{"compound": "orthorhombic Br4 Na2 Zn1", "space_group": "No. 62", "method": "r2SCAN+rVV10", "density [g/cm³]": 3.56, "energy above competing phases [meV/atom]": -2, "cohesive energy [eV/atom]": 2.87}